DFT results

Task: estimate the r2SCAN+rVV10 result for Ca+Mo co-substituted HfO2 with the tetragonal P42/nmc structure (cation-site fractions: 6.25% Ca, 6.25% Mo) (fully relaxed Hf28Ca2Mo2O64 supercell, one special quasi-random structure) (remark: the tetragonal cell is distorted, and is tetragonal only on average).
Answer: volume per cation site 33.41 Å³